r2SCAN+rVV10 with HSE06 band edges predicts that RuAl (110) in contact with LiF (110) (rock salt type) has a Schottky barrier Φn of 5.57 eV.
r2SCAN+rVV10 with HSE06 band edges predicts that Cu (001) in contact with YF3 (001) (β-YF3 type) has a Schottky barrier Φn of 4.09 eV.
r2SCAN+rVV10 gives Pd (111) in contact with Ga2O3 (11−20) (corundum structure) an equilibrium interfacial distance d0 of 2.01 angstrom.
DFT (r2SCAN) gives LaRh2 on H-terminated diamond(111) an interface energy per unit area of 0.21 J m⁻².
r2SCAN with HSE06 band edges predicts that ZrN deposited on Ga2AsSb (001) (remark: this method failed a lab check: a barrier's change between two contacts on one III–V crystal; this method failed a lab check: a barrier's change between two nitrides or other such compounds on Si or Ge) has a Schottky barrier Φn of 0.33 eV and a Schottky barrier Φp of 0.08 eV.
HSE06 with r2SCAN's spin-orbit shift predicts that a vertical MgPSe3/SnSe2 heterostructure of monolayers has a theoretical energy gap of SnSe2 of 1.452 eV and a theoretical energy gap of MgPSe3 of 3.039 eV.
r2SCAN+rVV10 with HSE06 band edges predicts that Pnna GeAsSe(001) on F-43m CdTe(110) has a hole barrier from GeAsSe into CdTe of -0.50 eV and an electron barrier from CdTe into GeAsSe of 0.49 eV.
r2SCAN+rVV10 gives Al (111) in contact with ScPO4 (100) (zircon type) an equilibrium interfacial distance d0 of 2.07 angstrom.